Calculations on the (001) surface of Zr3Co39Ga38 in P4/m with r²SCAN yield a specific surface energy of 1.8 J/m2.
Calculations on TlSiTe$_2$ in P-42$_1$c, no. 114 with r²SCAN+rVV10 yield a modulus of rigidity of 10 GPa and an E-modulus of 26 GPa.